| formula | symmetry | system | theory | remark | result |
|---|---|---|---|---|---|
| bare C54-TiSi2(001) vs. a-HfO2 (6.7 OH/nm²) | - | initial uptake of tetrakis(dimethylamido)hafnium after the inhibitor butanal (100 Pa; a full layer wherever it stays), 10 Pa precursor partial pressure | transition-state theory on rev-vdW-DF2//r2SCAN+rVV10 (no better than guessing on published processes) | this method missed its lab check on sticking probabilities; first steps on ideal surfaces, not a film's selectivity; one patch of a glass that a learned potential made; the slab has a lower form; this approach missed its lab check on selectivity; uptake on HfO2 is rough; uptake on TiSi2(001) is rough | log10 of the uptake rate on TiSi2(001) over that on HfO2 at 150 °C -13.6; log10 of the uptake rate on TiSi2(001) over that on HfO2 at 250 °C -13.1 |
| oxidative addition reaction RhCl(PF3)2 + N2H4 → Rh(NH2)2Cl(PF3)2 in the gas phase | - | - | PW6B95-D3(BJ)//ωB97X-D3(BJ) | the same calculation in ωB97M-V missed its lab check on activation energies; spin-contaminated | singlet TS enthalpy relative to isolated reactants (T = 298 K) 52.7 kJ mol⁻¹ |
| bare Cu(111) | - | reaction CoCp2 → C10H9Co* + H* (by C-H scission; CoCp2 = bis(cyclopentadienyl)cobalt) at a full inhibitor layer of butanethiol (bound by BuSH → C4H9S* + ½ H2; 6.1 per nm²), less one molecule per cell,, 1.48 nm² cell | r2SCAN+rVV10 | - | qB(reacting Cu, TS) from Bader charge analysis 0.17 e; qB(reacting C, TS) from Bader charge analysis -0.26 e; qB(reacting H, TS) from Bader charge analysis -0.04 e |
| La7Ni3 | P63mc | r2SCAN lattice parameters and atomic positions | r2SCAN + spin-orbit coupling | - | (ρ₀λ)_a, constant mean free path 38.0 ×10⁻¹⁶ Ω m²; (ρ₀λ)_c, constant mean free path 24.6 ×10⁻¹⁶ Ω m²; resistivity times electron mean free path (same λ for all states, from the directional mean of the conductivity) 32.2 ×10⁻¹⁶ Ω m² |
| rhombohedral-stacked WSe2 bilayer in the AbA BcB configuration | - | P = 0.5 GPa along the layer normal, ABC notation starting at the bottom, uppercase for anion sites | rev-vdW-DF2 | not checked against measurements; sensitive to the choice of valence shells | vertical distance between the nearest atomic planes of adjacent layers 3.120 angstrom |
| Se + Rb system (two neutral atoms in free space) | - | lowest-energy electronic solution found | scalar-relativistic r2SCAN | - | HOMO energy at 1.3 Å -2.59 eV; HOMO energy at 1.4 Å -2.58 eV; HOMO energy at 1.5 Å -2.59 eV; HOMO energy at 1.6 Å -2.44 eV; HOMO energy at 1.8 Å -2.88 eV; HOMO energy at 2 Å -3.74 eV |
| amorphous Ta2O5 with 4.7 OH per 100 Å² of surface | - | reaction O-H* + SiMe2(NMe2)2 → O-SiMe2(NMe2)* + HNMe2 (SiMe2(NMe2)2 = bis(dimethylamino)dimethylsilane), slab cell with a surface area of 1.27 nm² | ωB97M-V//r2SCAN+rVV10 | r2SCAN+rVV10 missed its lab check on barriers; a lower path may exist; one patch of a glass that a learned potential made; the saddle may be that of another motion; the slab has a lower form | activation barrier from the adsorbed state 0.43 eV; apparent activation energy relative to the separated reactants -0.89 eV |
| a-InGaZnO4 cooled at a rate of 3 × 10¹² K/s | - | O atom (bonded to 1 In and 2 Ga; 2.93 Å from the defect) at interstitial H (charge -1; as H on metal; nearest metals Zn at 1.7 Å, Zn at 1.9 Å, In at 2.2 Å, Ga at 2.7 Å and Ga at 3.1 Å) | r2SCAN meta-GGA | such values missed their lab check; a learned potential made the glass; usually not the lowest form at this charge; includes a lasting rearrangement of the glass | ¹⁷O quadrupole coupling constant (C_Q) 5.77 MHz; ηQ 0.43 |
| A15 Mo3Ga | - | r2SCAN lattice parameters and atomic positions | r2SCAN meta-GGA | - | ballistic conductance per unit area across the (001) plane 0.608 ×10¹⁵ S/m²; ballistic conductance per unit area across the (110) plane 0.541 ×10¹⁵ S/m²; ballistic conductance per unit area across the (111) plane 0.544 ×10¹⁵ S/m² |
| water attack on cluster-modeled GeO2 (Ge(OGeH3)(OH)2-OGeH3) with Ge-O bond rupture in aqueous solution | - | +3 explicit H2O, pure H2O, associative | LC-ωPBE-D3(BJ)/SMD//B3LYP-D4 | this method missed its lab check | ΔG of the reactant complex vs. separated reactants (25 °C) 15.5 kJ mol⁻¹; relative Gibbs energy of intermediate 1 (adduct, 25 °C, separated reactants = 0) 37.6 kJ mol⁻¹; G(INT2, adduct) − G(separated reactants) at 25 °C 67.4 kJ mol⁻¹; Int3 adduct free energy vs. free reactants (25 °C) 38.6 kJ mol⁻¹; ΔG‡ of TS4 (Ge–O bond scission) measured from the separated reactants at 25 °C 42.3 kJ mol⁻¹; free energy of the product complex with respect to the isolated reactants at 25 °C 17.8 kJ mol⁻¹ |
| α-cristobalite SiO2(101) with 4.9 Q³ silanols/nm² | - | N atom (in C9H24HfN3; bonded to 2 C and Hf; one of 3 alike) of the adsorbed product of the step O-H* + Hf(NEtMe)4 → O-Hf(NEtMe)3* + HNEtMe, coverage 0.61 × 10¹⁴ cm⁻² | r2SCAN ΔSCF on r2SCAN+rVV10 geometries | not checked against measurements; the product may have lower forms | binding-energy offset of the N 1s photoemission line from that of N bonded to one Hf and 2 C in Hf(NMeEt)4 gas 0.17 eV; initial-state N 1s binding energy shift with respect to N bound to 2 C and Hf in gaseous TEMAH 0.60 eV; N 1s BE shift due to core-hole screening, relative to N coordinated by 2 C and Hf in gas-phase TEMAH -0.43 eV |
| N + Pd system (two neutral atoms in free space) | - | most stable electronic state found, E = 0 for the dissociated atoms | scalar-relativistic ωB97M-V | not checked against measurements | interaction energy at a separation of 1 Å 36.34 eV; interaction energy at a separation of 1.1 Å 20.67 eV; interaction energy at a separation of 1.2 Å 11.10 eV; interaction energy at a separation of 1.3 Å 5.299 eV; interaction energy at a separation of 1.4 Å 1.884 eV; interaction energy at a separation of 1.5 Å -0.049 eV |